Computed values

* AlB [P-3m1], (0001) surface: PET-MAD transition-state energy E_TS for dissociative adsorption of H₂ (ML force field for both relaxation and energies) 0.91 eV, dissociative adsorption energy of H₂ with fragments on neighboring sites, relaxed and evaluated with a machine-learned potential 0.27 eV
* TiP [P63/mmc], (10-10) surface: PET-MAD transition-state energy E_TS for dissociative adsorption of H₂ (ML force field for both relaxation and energies) 0.53 eV, ΔE_ads of undissociated H₂ (relaxed and computed with an ML potential) -0.14 eV, dissociative adsorption energy of H₂ with fragments on neighboring sites, relaxed and evaluated with a machine-learned potential 0.44 eV
* Zr₂InCBi (0001) [R3m]: PET-MAD transition-state energy E_TS for dissociative adsorption of H₂ (ML force field for both relaxation and energies) 0.67 eV, dissociative adsorption energy of H₂ with fragments on neighboring sites, relaxed and evaluated with a machine-learned potential 0.14 eV
* LaRh2Ge2 [I4/mmm], (001) surface: PET-MAD transition-state energy E_TS for dissociative adsorption of H₂ (ML force field for both relaxation and energies) 0.67 eV, ΔE_ads of undissociated H₂ (relaxed and computed with an ML potential) -0.06 eV, dissociative adsorption energy of H₂ with fragments on neighboring sites, relaxed and evaluated with a machine-learned potential 0.41 eV
* Y₃Cu₄Si₄ (121) [Immm]: PET-MAD transition-state energy E_TS for dissociative adsorption of H₂ (ML force field for both relaxation and energies) 0.22 eV, ΔE_ads of undissociated H₂ (relaxed and computed with an ML potential) -0.14 eV, dissociative adsorption energy of H₂ with fragments on neighboring sites, relaxed and evaluated with a machine-learned potential -0.34 eV